Simulation summary

| crystal | system | method | remark | ΔE‡ relative to the separated reactants [eV] | energy barrier with respect to the adsorbed state [eV] |
|---|---|---|---|---|---|
| OH-terminated amorphous SiO₂ (4.1 OH nm⁻²) | reaction O-[C4H12NSi]* + HfCp2Me2 → O-Hf(C5H5)2Me* + [C4H12NSi]Me (HfCp2Me2 = bis(cyclopentadienyl)dimethylhafnium) at a full inhibitor layer of bis(dimethylamino)dimethylsilane (bound by SiMe2(NMe2)2 + H* → SiC4H12N* + C2H7N; 2.1 per nm²), less one molecule per cell,, supercell area of 1.45 nm² | r²SCAN+rVV10 | not checked against measurements; a higher saddle may lie on the way; from a constrained structure, not a true saddle; one patch of a glass that a learned potential made; the reference layer relaxed to a lower form; the slab has a lower form | 2.17 | 2.99 |